Relaxed structures from a DFT study of an ordered monolayer of the phosphonic acid C12H27O3P (R-PO(OH)2 → RPO3H* + ½ H2, R = dodecyl) on bare Cu(110)

They can include metastable forms, forms that only their symmetry keeps from distorting, and reference structures, such as a clean host or a free molecule. Many lattices were held, and may come from another functional. Learned potentials proposed many of the starting structures, and made any amorphous part.

A slab (24 C, 30 Cu, 52 H, 6 O and 2 P atoms), relaxed in rev-vdW-DF2 with the first 10 atoms held:
114
Lattice="-7.5525 7.1206 0 -2.5175 -3.5603 0 0 0 42" pbc="T T F"
Cu -3.776 -1.78 1
Cu -1.259 -1.78 1
Cu -6.294 1.78 1
Cu -3.776 1.78 1
Cu -6.294 5.34 1
Cu -5.035 0 2.259
Cu -2.518 0 2.259
Cu 0 0 2.259
Cu -7.553 3.56 2.259
Cu -5.035 3.56 2.259
Cu -3.78 -1.774 3.534
Cu -1.258 -1.78 3.524
Cu -6.292 1.775 3.544
Cu -3.776 1.784 3.542
Cu -6.29 5.335 3.536
Cu -2.515 -3.557 4.808
Cu -2.523 0.008 4.835
Cu -7.547 3.553 4.835
Cu -5.037 0.014 4.851
Cu -5.029 3.544 4.852
Cu -8.798 5.355 6.033
Cu -3.775 -1.774 6.105
Cu -6.317 1.779 6.121
Cu -3.749 1.787 6.112
Cu -6.284 5.324 6.103
Cu -10.052 3.556 7.294
Cu -5.02 0.013 7.351
Cu -2.484 -0.022 7.35
Cu -5.06 3.542 7.363
Cu -7.563 3.589 7.36
O -8.841 4.023 8.933
O -1.697 -0.53 9.141
O -4.691 0.581 9.171
O -5.192 3.14 9.296
P -1.659 -1.909 9.847
H -1.093 0.658 9.969
P -5.149 1.764 10.017
H -4.573 4.31 10.094
O -3.074 -2.203 10.49
O -6.593 1.482 10.616
H -7.061 5.561 10.691
H -3.061 2.227 10.959
C -8.029 5.357 11.188
C -4.029 1.946 11.414
H -7.739 3.236 11.525
H -3.665 -0.177 11.658
H -0.735 -0.852 11.755
H -4.361 2.814 12.01
C -7.911 4.148 12.117
C -3.866 0.703 12.293
H -5.828 4.529 12.529
H -1.793 1.089 12.749
H -8.859 4.007 12.67
H -4.812 0.495 12.827
C -6.755 4.334 13.102
C -2.728 0.878 13.301
H -6.389 2.228 13.418
H -2.367 -1.238 13.591
H -6.926 5.245 13.709
H -2.918 1.773 13.923
C -6.535 3.14 14.027
C -2.519 -0.333 14.21
H -4.432 3.522 14.359
H -0.416 0.017 14.568
H -7.448 2.958 14.627
H -3.439 -0.523 14.797
C -5.341 3.332 14.963
C -1.335 -0.162 15.161
H -4.94 1.231 15.291
H -8.523 4.851 15.493
H -5.491 4.247 15.567
H -1.479 0.754 15.766
C -5.089 2.148 15.894
C -1.109 -1.35 16.094
H -2.982 2.532 16.209
H -6.553 6.128 16.416
H -5.994 1.96 16.504
H -2.021 -1.522 16.699
C -3.889 2.35 16.819
C -7.463 5.956 17.024
H -3.491 0.253 17.17
H -4.037 3.272 17.413
H -7.081 3.855 17.373
H -7.601 6.878 17.62
C -3.641 1.175 17.762
C -7.225 4.778 17.967
H -4.052 -2.007 18.091
H -7.637 1.589 18.289
H -4.551 0.996 18.368
H -8.136 4.604 18.572
C -2.448 1.382 18.695
C -6.029 4.977 18.897
H -2.043 -0.71 19.073
H -2.597 2.311 19.278
H -5.631 2.882 19.26
H -8.692 2.343 19.486
C -2.21 0.217 19.654
C -5.789 3.806 19.848
H -2.637 -2.935 20.006
H -3.129 0.036 20.246
H -6.212 0.651 20.181
H -6.701 3.627 20.449
C -1.033 0.442 20.602
C -4.601 4.022 20.785
H -8.165 5.46 21.018
H -3.723 -2.19 21.178
H -4.167 1.918 21.18
H -7.285 1.385 21.371
C -0.791 -0.72 21.565
C -4.349 2.853 21.736
H -1.661 -0.88 22.223
H -7.467 6.586 22.208
H -5.218 2.681 22.394
H -3.473 3.037 22.379

A slab (24 C, 30 Cu, 52 H, 6 O and 2 P atoms), relaxed in rev-vdW-DF2 with the first 10 atoms held:
114
Lattice="-7.5525 7.1206 0 -2.5175 -3.5603 0 0 0 42" pbc="T T F"
Cu -3.776 -1.78 1
Cu -1.259 -1.78 1
Cu -6.294 1.78 1
Cu -3.776 1.78 1
Cu -6.294 5.34 1
Cu -5.035 0 2.259
Cu -2.518 0 2.259
Cu 0 0 2.259
Cu -7.553 3.56 2.259
Cu -5.035 3.56 2.259
Cu -3.776 -1.78 3.549
Cu -1.264 -1.769 3.541
Cu -6.295 1.773 3.527
Cu -3.773 1.766 3.54
Cu -6.3 5.353 3.528
Cu -7.56 3.577 4.815
Cu -5.041 3.554 4.791
Cu -2.524 -3.545 4.859
Cu -5.033 -0.022 4.852
Cu -2.519 0.002 4.869
Cu -3.774 -1.776 6.141
Cu -1.271 -1.765 6.123
Cu -6.295 1.766 6.066
Cu -3.788 1.763 6.105
Cu -6.293 5.362 6.06
Cu -5.048 3.563 7.249
Cu -7.502 3.563 7.275
Cu -5.098 0.001 7.37
Cu -2.531 0.018 7.402
Cu -10.059 3.554 7.38
O -7.251 3.489 9.178
O -5.21 0.01 9.334
O -2.659 0.322 9.306
O -7.297 6.746 9.289
P -8.516 3.568 10.045
P -3.942 0.446 10.128
H -3.622 2.622 10.091
H -8.255 5.751 10.076
O -4.153 1.929 10.636
O -8.681 5.019 10.648
H -5.785 5.01 11.001
H -3.756 -1.606 11.223
C -8.341 2.461 11.444
C -3.85 -0.575 11.609
H -6.207 2.766 11.662
H -1.758 -0.157 11.999
H -6.749 6.071 12.044
H -4.824 -0.508 12.125
C -7.102 2.717 12.305
C -2.694 -0.267 12.57
H -6.832 0.636 12.807
H -7.195 3.693 12.816
H -2.414 -2.346 13.049
H -2.874 0.696 13.082
C -6.912 1.605 13.336
C -2.519 -1.391 13.596
H -4.787 1.894 13.59
H -7.951 6.009 13.9
H -7.819 1.527 13.968
H -3.44 -1.484 14.205
C -5.688 1.803 14.227
C -1.312 -1.216 14.517
H -5.412 -0.292 14.684
H -5.776 2.765 14.769
H -8.586 3.798 14.919
H -1.402 -0.269 15.083
C -5.498 0.668 15.23
H -3.372 0.938 15.528
C -8.678 4.74 15.493
H -6.551 5 15.796
H -6.411 0.574 15.85
H -2.039 -2.491 16.109
C -4.287 0.842 16.144
C -7.466 4.891 16.412
H -4.028 -1.262 16.58
H -4.379 1.796 16.698
H -7.186 2.78 16.805
H -7.553 5.833 16.986
C -4.113 -0.307 17.136
C -7.283 3.721 17.38
H -1.988 -0.05 17.451
H -5.032 -0.4 17.748
H -5.157 3.979 17.697
H -8.2 3.607 17.991
C -2.907 -0.15 18.06
C -6.077 3.875 18.307
H -2.642 -2.257 18.47
H -2.999 0.797 18.625
H -5.817 1.765 18.719
H -6.167 4.821 18.873
C -2.741 -1.312 19.038
C -5.904 2.713 19.286
H -8.174 6.073 19.38
H -3.667 -1.419 19.636
H -3.776 2.949 19.604
H -6.821 2.614 19.899
C -1.546 -1.161 19.98
C -4.697 2.861 20.212
H -8.848 3.85 20.364
H -1.65 -0.222 20.556
H -4.462 0.756 20.636
H -4.778 3.812 20.773
C -8.933 4.786 20.945
C -4.544 1.704 21.199
H -6.791 5.017 21.295
H -2.301 -2.439 21.55
H -2.401 1.912 21.564
H -5.469 1.619 21.8
C -7.726 4.923 21.872
C -3.343 1.85 22.133
H -7.624 4.048 22.534
H -7.811 5.819 22.509
H -3.42 2.767 22.742
H -3.262 0.994 22.822

A slab (24 C, 30 Cu, 52 H, 6 O and 2 P atoms), relaxed in rev-vdW-DF2 with the first 10 atoms held:
114
Lattice="2.5175 7.1206 0 -5.035 3.5603 0 0 0 42" pbc="T T F"
Cu -1.259 1.78 1
Cu -3.776 5.34 1
Cu -1.259 5.34 1
Cu 1.259 5.34 1
Cu -1.259 8.901 1
Cu 0 0 2.259
Cu -2.518 3.56 2.259
Cu 0 3.56 2.259
Cu -2.517 7.121 2.259
Cu 0 7.121 2.259
Cu -1.255 1.789 3.536
Cu -3.775 5.347 3.55
Cu -1.258 5.338 3.538
Cu 1.266 5.334 3.537
Cu -1.261 8.899 3.53
Cu -5.024 3.572 4.841
Cu -2.516 3.563 4.849
Cu 0.016 7.12 4.817
Cu -0.002 3.563 4.859
Cu -2.517 7.103 4.858
Cu -1.216 1.79 6.131
Cu 1.266 5.324 6.068
Cu -1.265 5.352 6.108
Cu -1.251 8.879 6.061
Cu -3.786 5.343 6.163
Cu -2.509 3.507 7.324
Cu 0.009 7.177 7.275
Cu 0.007 3.623 7.4
Cu -2.518 7.097 7.433
Cu -2.503 10.639 7.358
O -2.718 9.314 8.856
O -2.711 3.631 9.24
O 0.033 6.792 9.284
O 0.265 4.259 9.36
O -2.324 6.207 9.475
H -1.006 6.517 9.47
P 1.023 5.571 9.636
H 0.293 2.646 9.824
O 0.466 1.669 9.999
P -3.001 4.913 9.995
C 1.355 5.837 11.394
H -1.634 8.705 11.367
H -0.615 3.781 11.51
H 1.614 6.911 11.454
H -1.862 2.564 11.732
C -2.614 4.6 11.747
H -2.812 7.468 11.801
H 0.414 5.697 11.959
C -2.555 8.529 11.954
C -1.535 3.563 12.073
H -3.572 4.299 12.206
H -2.353 5.571 12.202
H 0.787 2.815 13.424
H -0.251 8.073 13.445
C -2.297 8.776 13.441
C -1.234 3.564 13.573
H -2.03 9.84 13.604
H -0.416 1.563 13.756
H -1.448 6.822 13.79
H -0.943 4.59 13.877
C -0.129 2.604 14.007
C -1.191 7.88 13.996
H -3.232 8.608 14.012
H -2.16 3.342 14.139
H -2.827 5.511 15.4
C 0.183 2.713 15.5
H 1.068 7.257 15.463
C -0.95 8.041 15.496
H 0.478 3.757 15.729
H -0.662 9.088 15.717
H -4.045 4.283 15.768
H -0.173 6.05 15.816
C -3.752 5.33 15.983
C 0.128 7.096 16.026
H -1.897 7.865 16.043
H -0.74 2.528 16.083
H -1.432 4.693 17.409
C -3.45 5.478 17.475
C 0.398 7.251 17.521
H -2.626 10.01 17.478
H -3.146 6.523 17.682
H 0.704 8.295 17.732
H -2.667 3.484 17.783
H 1.16 5.253 17.844
C -2.364 4.531 17.984
C 1.47 6.297 18.046
H -4.38 5.314 18.054
H -0.544 7.093 18.084
H -0.07 3.886 19.442
C -2.078 4.695 19.477
C 1.746 6.465 19.54
H -1.285 9.204 19.51
H -0.456 0.388 19.737
H -1.766 5.74 19.675
H -1.322 2.697 19.817
H -2.546 8.025 19.89
C -1.009 3.742 20.01
H -3.017 4.548 20.046
H 0.804 6.322 20.103
C -2.226 9.069 20.079
C -0.729 3.917 21.504
H -3.76 6.611 21.487
H 0.052 8.373 21.554
C -1.945 9.25 21.571
H -0.399 4.956 21.69
H -4.128 3.168 21.753
H -0.011 1.898 21.908
C 0.322 2.942 22.033
H -1.239 7.229 21.986
H -1.672 3.792 22.069
C -0.898 8.272 22.103
H -2.889 9.132 22.136
H 0.527 3.101 23.103
H -0.689 8.438 23.171

A slab (24 C, 30 Cu, 52 H, 6 O and 2 P atoms), relaxed in rev-vdW-DF2 with the first 10 atoms held:
114
Lattice="2.5175 7.1206 0 -5.035 3.5603 0 0 0 42" pbc="T T F"
Cu -1.259 1.78 1
Cu -3.776 5.34 1
Cu -1.259 5.34 1
Cu 1.259 5.34 1
Cu -1.259 8.901 1
Cu 0 0 2.259
Cu -2.518 3.56 2.259
Cu 0 3.56 2.259
Cu -2.517 7.121 2.259
Cu 0 7.121 2.259
Cu -1.256 1.786 3.543
Cu -1.255 5.336 3.545
Cu 1.263 5.334 3.532
Cu -1.261 8.902 3.522
Cu -3.777 5.345 3.554
Cu -5.017 3.572 4.841
Cu -2.525 7.102 4.843
Cu 0.007 7.12 4.823
Cu -2.506 3.57 4.858
Cu -0.011 3.553 4.872
Cu 1.231 5.344 6.029
Cu -1.223 8.885 6.026
Cu -1.287 5.368 6.148
Cu -1.214 1.75 6.15
Cu -3.774 5.339 6.199
Cu -2.512 3.491 7.339
Cu -0.002 7.158 7.341
Cu -0.004 3.574 7.391
Cu -2.519 7.24 7.38
Cu -2.502 10.579 7.374
O -2.695 8.991 8.748
O 0.071 6.544 9.234
O -2.69 3.453 9.275
O 0.289 4.02 9.368
P 1.04 5.362 9.584
H -1.241 6.145 9.584
H 0.376 2.493 9.848
O -2.275 5.989 9.781
O 0.507 1.513 10.098
P -3.002 4.649 10.142
C 1.418 5.64 11.338
H 1.72 6.703 11.381
H -1.597 8.434 11.392
H -0.616 3.641 11.631
H -1.715 2.278 11.758
H -2.826 7.24 11.773
C -2.706 4.202 11.867
H 0.463 5.562 11.893
C -2.547 8.291 11.942
C -1.514 3.287 12.161
H -3.641 3.736 12.223
H -2.61 5.152 12.422
C -2.333 8.509 13.441
H 0.807 2.576 13.504
H -0.285 7.812 13.464
H -2.08 9.568 13.646
C -1.241 3.239 13.665
H -0.349 1.268 13.792
H -1.481 6.55 13.758
H -1.004 4.265 14.014
C -1.234 7.603 13.997
H -3.281 8.319 13.983
C -0.102 2.311 14.075
H -2.163 2.949 14.203
H -2.807 5.197 15.465
H 1.011 6.954 15.464
C -1.011 7.728 15.503
C 0.198 2.387 15.572
H 0.481 3.428 15.827
H -4.021 3.957 15.808
H -0.225 5.736 15.801
H -0.735 8.771 15.753
C -3.733 5.002 16.041
C 0.071 6.781 16.024
H -1.962 7.531 16.036
H -0.727 2.18 16.143
H -1.424 4.338 17.471
C -3.439 5.13 17.535
C 0.34 6.918 17.522
H -2.686 9.673 17.469
H 0.646 7.96 17.744
H -2.665 3.131 17.834
H 1.099 4.916 17.834
H -3.135 6.172 17.757
C -2.359 4.176 18.042
C 1.412 5.96 18.039
H -4.373 4.961 18.106
H -0.601 6.754 18.082
H -0.076 3.509 19.501
C -2.079 4.333 19.537
C 1.692 6.12 19.533
H -1.344 8.848 19.499
H -1.764 5.375 19.739
H 2.014 7.162 19.732
H -1.338 2.331 19.883
H -2.611 7.676 19.882
C -1.016 3.374 20.071
H -3.02 4.187 20.101
H 0.751 5.981 20.098
C -2.284 8.718 20.069
H -3.776 6.221 21.541
H -0.008 8.005 21.543
C -0.732 3.555 21.564
C -1.999 8.898 21.561
H -0.39 4.591 21.744
H -1.655 9.934 21.741
H -0.039 1.53 21.987
H -1.308 6.872 21.979
C 0.31 2.571 22.095
H -1.675 3.443 22.13
C -0.96 7.913 22.093
H -2.943 8.788 22.128
H 0.526 2.741 23.162
H -0.748 8.079 23.161

A slab (24 C, 30 Cu, 52 H, 6 O and 2 P atoms), relaxed in rev-vdW-DF2 with the first 10 atoms held:
114
Lattice="-7.5525 7.1206 0 -2.5175 -3.5603 0 0 0 42" pbc="T T F"
Cu -3.776 -1.78 1
Cu -1.259 -1.78 1
Cu -6.294 1.78 1
Cu -3.776 1.78 1
Cu -6.294 5.34 1
Cu -5.035 0 2.259
Cu -2.518 0 2.259
Cu 0 0 2.259
Cu -7.553 3.56 2.259
Cu -5.035 3.56 2.259
Cu -3.772 -1.784 3.535
Cu -6.299 1.786 3.532
Cu -3.776 1.781 3.522
Cu -8.809 5.337 3.544
Cu -6.295 5.344 3.541
Cu -5.033 0.004 4.808
Cu -2.51 -0.004 4.833
Cu -7.556 3.573 4.85
Cu -5.042 3.567 4.832
Cu -7.546 7.107 4.851
Cu -3.764 1.796 6.032
Cu -3.765 -1.793 6.101
Cu -1.28 -1.779 6.121
Cu -6.295 1.784 6.102
Cu -6.269 5.346 6.111
Cu -5.019 -0.005 7.294
Cu -5.006 3.539 7.344
Cu -2.527 0.033 7.36
Cu -0.025 -0.014 7.363
Cu -7.54 3.572 7.351
O -3.802 0.46 8.933
O -4.208 3.03 9.126
O -7.2 4.142 9.169
O -7.702 6.7 9.298
P -4.179 1.654 9.839
H -6.131 0.664 9.954
P -7.658 5.323 10.019
H -2.048 -2.813 10.094
O -5.599 1.367 10.473
O -1.551 -2.079 10.615
H -4.553 -1.554 10.697
H -8.091 2.232 10.965
C -3.006 1.8 11.187
C -6.542 5.509 11.419
H -2.717 -0.323 11.51
H -6.165 3.389 11.675
H -3.27 2.709 11.756
H -6.878 6.378 12.011
C -2.897 0.584 12.108
C -6.375 4.27 12.304
H -3.336 -2.603 12.546
H -3.851 0.437 12.648
H -6.825 1.117 12.768
H -7.322 4.06 12.835
C -1.753 0.764 13.106
C -5.242 4.458 13.317
H -1.398 -1.346 13.416
H -4.861 2.347 13.617
H -1.93 1.671 13.715
H -7.962 1.793 13.936
C -1.552 -0.437 14.028
C -5.026 3.253 14.232
H -9.524 3.492 14.399
H -2.476 -0.619 14.611
H -5.445 0.061 14.609
H -5.948 3.055 14.812
C -0.375 -0.255 14.986
C -3.85 3.436 15.193
H -7.547 4.761 15.314
H -3.473 1.331 15.533
H -3.049 -2.901 15.59
H -6.527 0.791 15.795
C -7.701 5.677 15.916
C -3.624 2.25 16.13
H -8.117 2.487 16.268
H -4.038 -0.943 16.482
H -8.618 5.494 16.51
H -4.542 2.072 16.724
C -6.517 5.868 16.863
C -4.956 -1.12 17.077
H -6.136 3.766 17.21
H -2.058 0.338 17.426
H -9.186 3.228 17.459
H -5.107 -0.199 17.673
C -6.286 4.688 17.805
C -2.21 1.26 18.02
H -6.7 1.495 18.146
H -2.625 -1.924 18.369
H -7.202 4.512 18.402
H -3.126 1.084 18.616
C -7.616 1.327 18.745
C -3.542 -2.102 18.965
H -4.706 2.793 19.122
H -0.618 -0.638 19.325
H -7.764 2.256 19.328
H -3.696 -1.18 19.557
C -4.867 3.721 19.704
C -0.789 0.284 19.914
H -5.292 0.565 20.05
H -5.785 3.545 20.298
H -8.769 4.254 20.274
H -1.708 0.097 20.503
C -6.204 0.38 20.649
C -9.685 4.065 20.867
H -3.253 1.839 21.057
H -6.374 1.306 21.229
H -6.727 5.525 21.274
H -2.308 -2.131 21.447
C -3.442 2.775 21.608
C -6.925 6.459 21.824
H -5.089 -0.597 22.257
H -4.316 2.605 22.258
H -8.579 3.09 22.482
H -7.804 6.283 22.467

A slab (12 C, 18 Cu, 26 H, 3 O and 1 P atoms), relaxed in rev-vdW-DF2 with the first 6 atoms held:
60
Lattice="-5.035 3.5603 0 -2.5175 -3.5603 0 0 0 42" pbc="T T F"
Cu -3.776 -1.78 1
Cu -1.259 -1.78 1
Cu -3.776 1.78 1
Cu -5.035 0 2.259
Cu -2.518 0 2.259
Cu 0 0 2.259
Cu -3.779 -1.782 3.549
Cu -1.258 -1.779 3.549
Cu -3.776 1.779 3.531
Cu -2.517 -3.556 4.844
Cu -5.036 0.006 4.819
Cu -2.52 -0.01 4.842
Cu -3.763 -1.815 6.135
Cu -1.273 -1.762 6.144
Cu -3.765 1.797 6.052
Cu -5.03 -0.003 7.283
Cu -2.515 0.012 7.392
Cu -5.031 3.543 7.405
O -3.887 0.426 8.924
O -4.353 2.981 9.244
P -4.245 1.579 9.89
H -6.183 0.555 10.061
H -4.604 -1.499 10.637
O -5.622 1.234 10.588
H -2.4 -0.422 11.128
C -2.978 1.671 11.163
H -5.802 -1.112 11.886
C -2.637 0.357 11.874
H -3.084 -2.692 12.212
H -3.512 0.002 12.448
C -1.437 0.536 12.81
H -5.905 2.015 12.868
H -4.166 -2.204 13.524
C -1.063 -0.728 13.585
H -6.546 -0.166 13.88
H -1.925 -1.054 14.198
H -4.236 0.955 14.476
C -4.877 3.022 14.486
H -2.567 -3.302 15.227
C -4.456 1.748 15.218
H -4.906 -1.252 15.532
H -5.308 1.371 15.816
H -2.602 -0.128 16.138
C -3.243 1.938 16.129
H -5.981 -0.824 16.865
C -2.83 0.669 16.873
H -3.284 -2.328 17.2
H -3.688 0.296 17.464
H -1.009 -1.211 17.804
C -1.624 0.863 17.794
H -4.367 -1.899 18.528
C -1.213 -0.407 18.539
H -6.698 0.151 18.823
H -2.064 -0.764 19.15
C -5.023 3.34 19.435
H -4.366 1.257 19.452
H -2.715 -2.984 20.172
C -4.598 2.066 20.166
H -5.399 1.701 20.83
H -3.701 2.236 20.782

A slab (12 C, 18 Cu, 26 H, 3 O and 1 P atoms), relaxed in rev-vdW-DF2 with the first 6 atoms held:
60
Lattice="-5.035 3.5603 0 -2.5175 -3.5603 0 0 0 42" pbc="T T F"
Cu -3.776 -1.78 1
Cu -1.259 -1.78 1
Cu -3.776 1.78 1
Cu -5.035 0 2.259
Cu -2.518 0 2.259
Cu 0 0 2.259
Cu -3.779 -1.776 3.544
Cu -6.29 1.779 3.543
Cu -3.774 1.778 3.535
Cu -2.515 -3.553 4.824
Cu -5.037 0.001 4.834
Cu -2.514 -0.009 4.839
Cu -3.765 -1.801 6.123
Cu -1.262 -1.758 6.13
Cu -3.772 1.78 6.052
Cu -2.522 -3.556 7.342
Cu -5.021 -0.021 7.328
Cu -2.511 0.017 7.394
O -3.737 0.492 9.022
O -6.564 -0.484 9.064
H -6.157 0.785 9.81
P -4.182 1.726 9.82
O -5.702 1.593 10.245
H -3.751 -1.495 10.732
H -1.692 0.413 11.188
C -3.307 1.85 11.392
C -4.34 -2.084 11.459
H -5.974 -0.673 11.741
H -3.878 1.208 12.087
H -1.729 -1.91 12.442
C -3.845 -1.824 12.888
H -3.904 -0.738 13.096
H -7.443 0.143 13.084
C -2.433 -2.315 13.191
H -2.031 1.262 13.602
H -4.882 1.487 14.183
C -1.965 -1.938 14.597
H -1.983 -0.835 14.705
H -5.586 0.001 14.84
C -5.602 1.105 14.934
H -2.688 -2.326 15.342
H -3.007 1.346 15.909
C -5.124 1.502 16.33
H -5.137 2.606 16.421
H -3.719 -0.124 16.587
C -3.728 0.981 16.668
H -5.847 1.128 17.082
H -3.643 -2.302 17.652
H -5.779 -1.062 18.137
C -3.247 1.394 18.059
H -1.83 -0.223 18.311
C -1.849 0.88 18.402
H -3.968 1.029 18.817
H -1.756 -2.386 19.396
C -3.897 -2.277 19.801
H -3.934 -1.175 19.891
C -2.488 -2.774 20.125
H -4.955 3.246 20.09
H -2.093 0.892 20.55
H -2.163 -2.453 21.126

A slab (12 C, 18 Cu, 26 H, 3 O and 1 P atoms), relaxed in rev-vdW-DF2 with the first 6 atoms held:
60
Lattice="-5.035 3.5603 0 -2.5175 -3.5603 0 0 0 42" pbc="T T F"
Cu -3.776 -1.78 1
Cu -1.259 -1.78 1
Cu -3.776 1.78 1
Cu -5.035 0 2.259
Cu -2.518 0 2.259
Cu 0 0 2.259
Cu -3.775 -1.779 3.541
Cu -1.26 -1.777 3.542
Cu -3.775 1.776 3.538
Cu -7.55 -0.001 4.818
Cu -5.036 -0.003 4.828
Cu -2.516 0.005 4.848
Cu -3.758 -1.765 6.098
Cu -1.26 -1.777 6.121
Cu -3.785 1.765 6.098
Cu -7.55 -0.001 7.308
Cu -5.057 -0.008 7.321
Cu -2.489 0.007 7.387
O -4.985 -0.428 9.219
O -2.129 0.563 9.228
H -4.609 0.831 9.926
P -2.646 1.792 9.974
O -4.188 1.683 10.321
H -2.279 -1.376 10.94
H -2.711 -3.031 11.405
C -4.353 -1.623 11.579
C -2.862 -1.968 11.668
H -4.534 -0.588 11.922
H -2.41 1.283 12.259
H -5.294 1.789 12.624
C -2.371 -1.69 13.094
H -2.44 -0.604 13.296
H -5.956 0.29 13.302
C -5.987 1.394 13.39
H -3.067 -2.167 13.814
H -3.392 1.653 14.358
C -5.508 1.8 14.784
H -0.49 -0.657 14.871
H -4.092 0.185 15.055
C -4.108 1.29 15.123
H -6.225 1.426 15.542
H -4.021 -1.992 16.08
C -3.62 1.72 16.506
H -6.151 -0.735 16.573
H -2.206 0.102 16.774
C -2.22 1.207 16.845
H -4.336 1.361 17.272
H -2.132 -2.067 17.824
C -4.253 -1.926 18.23
H -4.264 -0.821 18.297
H -0.321 0.016 18.49
C -2.856 -2.44 18.576
H -2.456 1.278 18.993
H -5.278 1.404 19.58
C -2.387 -2.033 19.973
H -2.415 -0.93 20.057
H -5.975 -0.08 20.267
C -6.018 1.021 20.303
H -3.106 -2.414 20.722
H -5.697 1.337 21.308

A slab (24 C, 42 Cu, 52 H, 6 O and 2 P atoms), relaxed in rev-vdW-DF2 with the first 14 atoms held:
126
Lattice="-7.5525 3.5603 0 -2.5175 -7.1206 0 0 0 42" pbc="T T F"
Cu -3.776 -5.34 1
Cu -8.811 -1.78 1
Cu -6.294 -1.78 1
Cu -3.776 -1.78 1
Cu -1.259 -1.78 1
Cu -6.294 1.78 1
Cu -3.776 1.78 1
Cu -7.552 -3.56 2.259
Cu -5.035 -3.56 2.259
Cu -2.517 -3.56 2.259
Cu -7.552 0 2.259
Cu -5.035 0 2.259
Cu -2.517 0 2.259
Cu 0 0 2.259
Cu -6.297 -5.334 3.546
Cu -8.815 -1.781 3.54
Cu -6.285 -1.787 3.539
Cu -3.775 -1.787 3.542
Cu -1.26 -1.781 3.538
Cu -6.294 1.782 3.533
Cu -3.777 -5.333 3.551
Cu -2.528 -7.107 4.84
Cu -7.552 -3.55 4.834
Cu -7.554 -0.014 4.82
Cu -5.03 -0.005 4.846
Cu -2.524 0.013 4.811
Cu -5.021 -3.563 4.862
Cu -2.518 -3.565 4.853
Cu -6.297 1.784 6.044
Cu -6.274 -5.296 6.126
Cu -8.822 -1.792 6.128
Cu -6.299 -1.796 6.125
Cu -3.776 -1.771 6.113
Cu -1.259 -1.778 6.097
Cu -3.77 -5.333 6.176
Cu -2.508 -3.56 7.349
Cu -7.531 -0.028 7.278
Cu -4.998 0.044 7.331
Cu -2.496 0 7.292
Cu -7.597 -3.565 7.37
Cu -5.067 -3.527 7.416
Cu -0.019 -0.025 7.393
O -6.434 2.908 9.033
O -4.936 -2.799 9.259
O -7.523 0.549 9.284
O -5.054 0.735 9.26
O -2.394 -3.197 9.355
H -8.573 0.646 9.475
P -6.311 1.515 9.673
H -4.033 -0.319 9.866
P -3.635 -2.523 9.996
O -3.295 -0.972 10.113
H -5.05 -4.787 11.072
H -3.361 -5.243 11.323
C -6.341 1.685 11.47
C -4.178 -4.619 11.731
C -3.779 -3.139 11.68
H -8.1 -0.544 11.669
H -5.554 -0.333 11.661
H -7.268 2.222 11.745
H -5.504 2.369 11.698
H -2.825 -2.956 12.205
H -4.542 -2.519 12.183
C -6.198 0.355 12.237
H -6.747 -2.378 12.598
C -7.509 -0.357 12.585
H -3.284 0.427 12.577
H -1.628 -0.051 12.931
H -9.202 -2.585 13.075
C -4.522 -5.048 13.156
H -8.119 0.303 13.234
H -5.653 0.555 13.177
C -7.243 -1.684 13.305
C -2.445 0.617 13.272
H -5.33 -4.395 13.54
H -3.656 -4.869 13.82
C -8.482 -2.366 13.888
H -7.624 -4.353 13.956
H -6.517 -1.51 14.124
H -4.227 -1.34 14.197
H -7.578 2.541 14.444
H -2.575 -1.886 14.49
C -8.147 -3.658 14.641
H -8.995 -1.666 14.576
C -2.852 0.252 14.698
C -3.35 -1.182 14.854
H -3.64 0.95 15.04
C -6.844 2.757 15.245
H -6.004 0.76 15.28
H -7.42 -3.431 15.445
H -1.995 0.418 15.379
H -5.156 -3.089 15.818
H -8.48 0.6 15.781
H -7.355 3.446 15.946
H -3.508 -3.673 16.041
C -6.506 1.456 15.979
C -3.724 -1.536 16.292
C -4.253 -2.96 16.447
H -6.921 -1.243 16.539
C -7.73 0.766 16.58
H -4.48 -0.818 16.661
H -5.769 1.663 16.78
H -2.839 -1.401 16.942
H -1.836 -4.981 16.97
C -7.426 -0.571 17.26
H -8.211 1.446 17.311
H -5.968 -4.931 17.423
H -4.299 -5.467 17.625
H -7.887 -3.298 17.811
C -8.678 -1.263 17.803
C -4.58 -3.338 17.891
C -5.062 -4.78 18.042
H -6.704 -0.411 18.085
H -5.35 -2.649 18.286
H -1.636 -4.143 18.509
H -3.684 -3.182 18.521
C -8.397 -2.597 18.492
H -9.328 -3.079 18.832
H -4.29 0.369 19.038
H -2.623 -0.214 19.221
H -7.749 -2.462 19.374
C -5.364 -5.178 19.487
C -3.359 0.508 19.614
H -6.108 -4.479 19.909
H -4.448 -5.054 20.095
H -3.568 0.24 20.66
